DFT results

r2SCAN+rVV10 run on SiO₂(101) (α-cristobalite, 4.9 single silanols/nm²), band of the bend of CH bonded to two C and Ru (mixed with the Si-O stretch of OH bonded to Ru and Si; the 5th highest in wavenumber of 5 such; 6 modes per cell) at the reacting site before the step O-Ru(C5H5)* + H2O + H2O → O-Ru(OH)* + CpH + H2O (earlier: RuCp2 binds at O-H and loses Cp as CpH), in-plane cell area of 1.6 nm² (remark: such values missed their lab check in r2SCAN+rVV10) finished: intensity-weighted harmonic frequency ΣI_iω_i/ΣI_i = 844 cm-1, harmonic vibrational frequency upon H-to-D isotopic substitution = 655 cm-1